Q: What does r²SCAN give for Al5Ag6 [P1, #1]?
A: The ΔEf is 0.00 eV atom⁻¹.

Task: estimate the r²SCAN+rVV10 result for hafnium(IV) chloride [C2/c, #15].
Answer: ΔEf -2.17 eV atom⁻¹
In the lab, HfCl4 (P2/c) shows a formation enthalpy of -237 kcal/mol (298 K).

Q: What does r²SCAN give for RhNi3 [I4/mmm, #139]?
A: The ΔEf is 0.00 eV atom⁻¹.

Task: estimate the r²SCAN+U+rVV10 result for TiCaKCl6 [C2/c, #15].
Answer: ΔEf -2.26 eV atom⁻¹

Q: What does r²SCAN give for CoFe3 [Cmmm, #65]?
A: The ΔEf is -0.13 eV atom⁻¹.

Task: estimate the r²SCAN+U+rVV10 result for MnCsSbCl6 [P312, #149].
Answer: ΔEf -1.49 eV atom⁻¹

Q: What does r²SCAN give for Sn2LaGe [P4/mmm, #123]?
A: The ΔEf is -0.49 eV atom⁻¹.

Q: What does r²SCAN give for GaAgCa [P-6m2, #187]?
A: The ΔEf is -0.42 eV atom⁻¹.